Calculated properties

| Crystal | Symmetry | Case | Method | Remark | Result |
|---|---|---|---|---|---|
| Cu2O(100) with 5.6 bridging OH per nm² (a model of copper's native oxide) | - | reaction MoOF4 → MoOF3* + F*, 1.43 nm² cell | optB88-vdW//r2SCAN+rVV10 | not checked against measurements | reaction energy (from the separated reactants to the adsorbed products) -0.61 eV |
| Ga1 N1 | - | diffusion of interstitial sulfur, path: the lowest for long-range travel within one plane, charge 0 | hybrid DFT (HSE06) | a rival form or path lies close; not checked against measurements | lowest principal value of the saddle's elastic dipole less the ground state's orientation average (positive if it expands the crystal) -5.1 eV; middle principal value of the saddle's elastic dipole less the ground state's orientation average (positive if it expands the crystal) -3.4 eV; highest principal value of the saddle's elastic dipole less the ground state's orientation average (positive if it expands the crystal) 6.0 eV |
| amorphous HfO2 with 6.7 OH/nm² | - | H2 adsorbed on a full inhibitor layer of (dimethylamino)trimethylsilane (bound by SiMe3(NMe2) + H* → SiC3H9* + C2H7N; 2.5 per nm²), 1.19 nm² cell, gas at 10 Pa | transition-state theory on HSE06-D3(BJ)//r2SCAN+rVV10 | r2SCAN+rVV10 missed its lab check on layers' densities and losses; one patch of a glass that a learned potential made | log10 of the equilibrium fractional coverage by the intact molecule, ignoring reactions (250 °C) -7.5 |
| 4H-SiC | P63mc | S migration by the vacancy mechanism, path: the lowest for long-range travel within one plane, on Si's site, paired with a vacancy of Si, charge -2 | DFT-PBEsol | a rival form or path lies close; not checked against measurements | lowest principal value of the saddle's elastic dipole less the ground state's orientation average (positive if it expands the crystal) -6.1 eV; middle principal value of the saddle's elastic dipole less the ground state's orientation average (positive if it expands the crystal) -2.6 eV; highest principal value of the saddle's elastic dipole less the ground state's orientation average (positive if it expands the crystal) 15.0 eV |
| rutile MgF2 | P42/mnm | Ge on Mg's site | r2SCAN with HSE06 band edges | an unsure finite-size correction; such peaks were too low in GaN | emission peak if radiative (electron capture at charge +2) 2.00 eV |
| Si | - | Pt_Si-H_i pair, net spin 1 μB at charge 0 and 0 μB at charge -1 | DFT (r2SCAN) | the spin is unsure; such energies were too low in their lab check | vertical emission energy if radiative (electron capture at charge 0) 0.12 eV; vertical photoionization energy (electron release from charge -1) 0.35 eV; vertical emission energy if radiative (hole capture at charge -1) 0.42 eV; vertical photoionization energy (hole release from charge 0) 0.65 eV |
| the gas-phase reaction BiH2(tBu) → BiH2 + tBu | - | - | a collision-limit estimate on ωB97M(2)//PBE0-D3(BJ) | not checked against measurements | log10 of an upper bound on the high-pressure rate constant in s⁻¹ (200 °C) -1.0; log10 of an upper bound on the high-pressure rate constant in s⁻¹ (300 °C) 2.4; log10 of an upper bound on the high-pressure rate constant in s⁻¹ (400 °C) 4.8 |
| a-HfO2 on monolayer MoS2 | - | Hf atom (bonded to 5 O at 1.93 to 2.13 Å; 2.6 Å from the defect's centre; 2.2 Å into the amorphous HfO2 from the interface) at an O vacancy (charge +2; 2.1 Å into the amorphous HfO2 from the interface) in a stack | PBEsol ΔSCF on HSE06+D3(BJ) geometries | atoms' shifts narrowly missed their lab check; one small model of the interface; the frozen core made Hf's shifts 21% too large in test molecules | core-level Hf 4f binding-energy shift (relative to the mean line inside the amorphous HfO2 without the defect) 0.23 eV; initial-state part of the Hf 4f shift (relative to the mean line inside the amorphous HfO2 without the defect) 0.17 eV; final-state (screening) part of the Hf 4f shift (relative to the mean line inside the amorphous HfO2 without the defect) 0.06 eV |